Calculated properties

r2SCAN meta-GGA run on Cu3AgPb2Te6 (#1), +1.5% axial strain in the [001] direction finished: volume = 31 A^3/atom
HSE06 hybrid DFT run on TaFe2 (#227) finished: volume = 14 A^3/atom
DFT-LDA run on GeSbSe (#12) finished: volume = 27 A^3/atom
PET-OMAD-S (machine-learned potential) run on Zr3In2S6 (#12) finished: volume = 23 A^3/atom
GGA-PBEsol run on Al2TiO5 (#58), biaxial ε∥ = +1%, (010) plane finished: volume = 12 A^3/atom
PET-OMAD-S+D3(BJ) (machine-learned potential) run on In5GaSe6 (#8), biaxial ε∥ = -1%, (001) plane finished: volume = 26 A^3/atom
MACE-MPA-0 (machine-learned potential) run on Ni4Cu3 (#139) finished: volume = 11 A^3/atom
HSE06 hybrid DFT run on Mg4SiGeO8 (#216) finished: volume = 10 A^3/atom